According to ωB97X-D3(BJ), the reactant complex of the gas-phase protolysis Sc(Me-amd)Cp2 + N2H4 → Sc(NH2NH)Cp2 + HMe-amd (singlet; HMe-amd: N,N'-dimethylacetamidine, Me-amd: N,N'-dimethylacetamidinate) has a Sc-N distance (bond that the reaction breaks) of 2.23 Å, a Sc-N Mayer bond order (bond that the reaction breaks) of 1.02, a H-N distance (bond that the reaction breaks) of 1.01 Å, a H-N Mayer bond order (bond that the reaction breaks) of 0.98, a Sc-N distance (bond that the reaction forms) of 2.42 Å and a Sc-N Mayer bond order (bond that the reaction forms) of 0.39.